| Formula | Symmetry | Method | Result |
|---|---|---|---|
| AlRh2Y6 | Immm, orthorhombic | r2SCAN meta-GGA | worst-axis ρ0λ 47.9 ×10⁻¹⁶ Ω m² |
| MgPt2B | P6222 | r2SCAN meta-GGA | worst-axis ρ0λ 14.4 ×10⁻¹⁶ Ω m² |
| Sc4AuC2As | P-6m2 | r2SCAN meta-GGA | worst-axis ρ0λ 269 ×10⁻¹⁶ Ω m²; spin polarization of the current -6 % |
| TcNb2Ta2 | I4/mmm, tetragonal | r2SCAN meta-GGA | worst-axis ρ0λ 12.0 ×10⁻¹⁶ Ω m² |
| Zn2PdRhMg2Li2 | P-4m2, tetragonal | r2SCAN meta-GGA | worst-axis ρ0λ 11.3 ×10⁻¹⁶ Ω m² |
| Sc4GaO | Cmcm | r2SCAN meta-GGA | worst-axis ρ0λ 34.9 ×10⁻¹⁶ Ω m² |
| GaIn2La2 | C2/m, monoclinic | r2SCAN meta-GGA | worst-axis ρ0λ 42.8 ×10⁻¹⁶ Ω m² |
| W5P4 | I4/m, tetragonal | r2SCAN meta-GGA | worst-axis ρ0λ 38.9 ×10⁻¹⁶ Ω m² |
| Sc4CSe2 | Cmmm, orthorhombic | r2SCAN meta-GGA | worst-axis ρ0λ 36.2 ×10⁻¹⁶ Ω m² |
| Co5Fe3 | R-3m, rhombohedral | r2SCAN meta-GGA | worst-axis ρ0λ 8.15 ×10⁻¹⁶ Ω m²; spin polarization of the current 74 % |
| BiY6Se4 | Cmcm, orthorhombic | r²SCAN+rVV10 | worst-axis ρ0λ 38.0 ×10⁻¹⁶ Ω m² |
| Mg4NiRh | P4/mmm | r2SCAN meta-GGA | worst-axis ρ0λ 15.1 ×10⁻¹⁶ Ω m² |
| InPd6Sr2Ge | C2/m, monoclinic | r2SCAN meta-GGA | worst-axis ρ0λ 32.3 ×10⁻¹⁶ Ω m² |
| LaNi4Al | Cmmm | r2SCAN meta-GGA | worst-axis ρ0λ 23.7 ×10⁻¹⁶ Ω m² |
| Zn15Mn | P-6m2, hexagonal | r2SCAN meta-GGA | worst-axis ρ0λ 17.0 ×10⁻¹⁶ Ω m²; spin polarization of the current 34 % |
| Mo8V | I4/mmm, tetragonal | r2SCAN meta-GGA | worst-axis ρ0λ 7.75 ×10⁻¹⁶ Ω m² |